First-principles data

crystal, symmetry, system, functional, lowest optical phonon at the zone centre (negative if imaginary) [cm⁻¹]
Hf2NbC3, P-3m1, "+1.6% strain along the [0001] axis, no transverse cell relaxation", HSE06, 114.6